Compound & Symmetry & Functional & Result \\
\hline
BaRh5As3 (barium rhodium arsenide) & Cmcm & phonons alone in PBEsol, at 300 K & electron MFP at 300 K 3.7 nm \\
W3Si4 (tungsten silicide) & I4/mmm & the Boltzmann equation for a metal (on r2SCAN's electron-phonon coupling, with PBEsol's spin-orbit correction) & electron MFP at 300 K 16.8 nm; electron-phonon resistivity ρe-ph at T = 300 K 23.63 μΩ cm; r2SCAN resistivity of a square wire of width 8 nm at 300 K, including any spin-orbit correction 42.7 μΩ cm; r2SCAN Drude scattering time τ of electrons at 300 K, including any SOC correction 31.9 fs; resistivity anisotropy ρ_max/ρ_min (r2SCAN, with any spin-orbit correction) 1.48; ρph(300 K) along the best-conducting direction (r2SCAN, SOC-corrected where applicable) 18.53 μΩ cm \\
WAlSi (tungsten aluminum silicide) & P3212 & the Boltzmann equation for a metal (on r2SCAN's electron-phonon coupling, with PBEsol's spin-orbit correction) & electron MFP at 300 K 4.2 nm; electron-phonon resistivity ρe-ph at T = 300 K 52.51 μΩ cm; r2SCAN resistivity of a square wire of width 8 nm at 300 K, including any spin-orbit correction 40.9 μΩ cm; r2SCAN Drude scattering time τ of electrons at 300 K, including any SOC correction 9.9 fs; resistivity anisotropy ρ_max/ρ_min (r2SCAN, with any spin-orbit correction) 2.39; ρph(300 K) along the best-conducting direction (r2SCAN, SOC-corrected where applicable) 32.15 μΩ cm \\
A15 Nb3Te & - & the Boltzmann equation for a metal (on r2SCAN's electron-phonon coupling, with PBEsol's spin-orbit correction) & electron MFP at 300 K 4.0 nm; electron-phonon resistivity ρe-ph at T = 300 K 35.18 μΩ cm; r2SCAN resistivity of a square wire of width 8 nm at 300 K, including any spin-orbit correction 53.9 μΩ cm; r2SCAN Drude scattering time τ of electrons at 300 K, including any SOC correction 6.8 fs; resistivity anisotropy ρ_max/ρ_min (r2SCAN, with any spin-orbit correction) 1.00; ρph(300 K) along the best-conducting direction (r2SCAN, SOC-corrected where applicable) 35.18 μΩ cm \\
Li-Ca-Zn compound Li8CaZn4 & I4/mmm & phonons alone in PBEsol, at 300 K & electron MFP at 300 K 7.8 nm \\
Tb-Zr-Pt compound TbZrPt6 & P4/mmm & phonons alone in PBEsol, at 300 K & electron MFP at 300 K 27.4 nm \\
TiNb3C4 & Cmmm & phonons alone in PBEsol, at 300 K & electron MFP at 300 K 5.0 nm \\
TiNb5C6 (titanium niobium carbide) & C2/m & phonons alone in r2SCAN, at 300 K & electron MFP at 300 K 3.9 nm; electron-phonon resistivity ρe-ph at T = 300 K 23.96 μΩ cm \\
Sc-Pd-Ga compound ScPdGa & Pnma & phonons alone in r2SCAN, at 300 K & electron MFP at 300 K 3.92 nm; r2SCAN electron-phonon resistivity at 300 K, SOC-corrected where applicable 40.57 μΩ cm \\
Rh-Sn compound Rh2Sn3 & P63/mmc & the Boltzmann equation for a metal (on r2SCAN's electron-phonon coupling, with PBEsol's spin-orbit correction) & electron MFP at 300 K 9.5 nm; electron-phonon resistivity ρe-ph at T = 300 K 15.78 μΩ cm; r2SCAN resistivity of a square wire of width 8 nm at 300 K, including any spin-orbit correction 25.3 μΩ cm; r2SCAN Drude scattering time τ of electrons at 300 K, including any SOC correction 11.4 fs; resistivity anisotropy ρ_max/ρ_min (r2SCAN, with any spin-orbit correction) 2.74; ρph(300 K) along the best-conducting direction (r2SCAN, SOC-corrected where applicable) 12.44 μΩ cm \\
BaZr4Te8 (barium zirconium telluride) & R-3m & phonons alone in PBEsol, at 300 K & electron MFP at 300 K 3.1 nm \\
Ru-Al compound Ru2Al3 & I4/mmm & phonons alone in PBEsol, at 300 K & electron MFP at 300 K 21.2 nm \\
Sc2BiTe & R-3m & the Boltzmann equation for a metal (on r2SCAN's electron-phonon coupling, with PBEsol's spin-orbit correction) & electron MFP at 300 K 5.4 nm; electron-phonon resistivity ρe-ph at T = 300 K 32.32 μΩ cm; r2SCAN resistivity of a square wire of width 8 nm at 300 K, including any spin-orbit correction 56.1 μΩ cm; r2SCAN Drude scattering time τ of electrons at 300 K, including any SOC correction 9.6 fs; resistivity anisotropy ρ_max/ρ_min (r2SCAN, with any spin-orbit correction) 1.05; ρph(300 K) along the best-conducting direction (r2SCAN, SOC-corrected where applicable) 31.35 μΩ cm \\
Sr-Hg-Al compound SrHgAl & Imm2 & the Boltzmann equation for a metal (on r2SCAN's electron-phonon coupling, with PBEsol's spin-orbit correction) & electron MFP at 300 K 8.0 nm; electron-phonon resistivity ρe-ph at T = 300 K 33.79 μΩ cm; r2SCAN resistivity of a square wire of width 8 nm at 300 K, including any spin-orbit correction 54.4 μΩ cm; r2SCAN Drude scattering time τ of electrons at 300 K, including any SOC correction 12.5 fs; resistivity anisotropy ρ_max/ρ_min (r2SCAN, with any spin-orbit correction) 1.28; ρph(300 K) along the best-conducting direction (r2SCAN, SOC-corrected where applicable) 28.92 μΩ cm \\
Sm-Cu-Cd compound Sm2Cu2Cd & P4/mbm & phonons alone in PBEsol, at 300 K & electron MFP at 300 K 2.9 nm \\
TaVP & Pnma & the Boltzmann equation for a metal (on r2SCAN's electron-phonon coupling, with PBEsol's spin-orbit correction) & electron MFP at 300 K 3.3 nm; electron-phonon resistivity ρe-ph at T = 300 K 38.84 μΩ cm; r2SCAN resistivity of a square wire of width 8 nm at 300 K, including any spin-orbit correction 38.3 μΩ cm; r2SCAN Drude scattering time τ of electrons at 300 K, including any SOC correction 7.3 fs; resistivity anisotropy ρ_max/ρ_min (r2SCAN, with any spin-orbit correction) 1.63; ρph(300 K) along the best-conducting direction (r2SCAN, SOC-corrected where applicable) 28.88 μΩ cm \\